SnHgCuAgSe4 in I-4 was studied in r2SCAN+rVV10, where its bulk modulus K equals 58 GPa.

CsB3O5 in P212121 was studied in r2SCAN meta-GGA, where its bulk modulus K equals 27 GPa.

Within r2SCAN+rVV10, Nb4O5 in Cmmm is found to have a bulk modulus K of 236 GPa.

Within r2SCAN meta-GGA, Au3RbSe2 in P-3m1 is found to have a bulk modulus K of 15 GPa.

Co8Rh15TiS32 in R3m was studied in r2SCAN meta-GGA, where its bulk modulus K equals 106 GPa.

Cs2PSe5 in P-1 was studied in r2SCAN+rVV10, where its bulk modulus K equals 14 GPa.

Within r2SCAN+rVV10, GaDy3O6 in Cmc2_1 is found to have a bulk modulus K of 162 GPa.

La2C2Se in C2/c was studied in DFT (PBEsol), where its bulk modulus K equals 77 GPa.

Within r2SCAN meta-GGA, Co2WB4 in Immm is found to have a bulk modulus K of 333 GPa.

Cs4ZrTe4 in C2/c was studied in r2SCAN meta-GGA, where its bulk modulus K equals 12 GPa.

GaIn26P27 in F-43m was studied in r2SCAN+rVV10, where its bulk modulus K equals 71 GPa.

Within r2SCAN meta-GGA, Ir6CrSc17O36 in P1 is found to have a bulk modulus K of 197 GPa.

VRuP2 in Pmc21 was studied in r2SCAN meta-GGA, where its bulk modulus K equals 178 GPa.

Within r2SCAN meta-GGA, SnAl8 in I4/mmm is found to have a bulk modulus K of 82 GPa.

Ga2SiTe in I-42d was studied in r2SCAN+rVV10, where its bulk modulus K equals 59 GPa.

PbMg7Sb8F40 in P1 was studied in r2SCAN meta-GGA, where its bulk modulus K equals 44 GPa.

Sn2CuAs3 in Cc was studied in r2SCAN meta-GGA, where its bulk modulus K equals 63 GPa.

Ga2BeSiN4 in I-4 was studied in r2SCAN meta-GGA, where its bulk modulus K equals 216 GPa.

Within r2SCAN+U, MoAl2O6 in Pbcn is found to have a bulk modulus K of 233 GPa.

Within r2SCAN meta-GGA, Ga3PdMg4 in Pmm2 is found to have a bulk modulus K of 61 GPa.

Rb2FeO4 in Pnma was studied in r2SCAN meta-GGA, where its bulk modulus K equals 29 GPa.

Within r2SCAN+rVV10, KBaVO4 in Pnma is found to have a bulk modulus K of 56 GPa.

Fe31Pd32Cu in I4/mmm was studied in r2SCAN meta-GGA, where its bulk modulus K equals 177 GPa.

Pd2Ca3O7 in Cmc2_1 was studied in r2SCAN meta-GGA, where its bulk modulus K equals 148 GPa.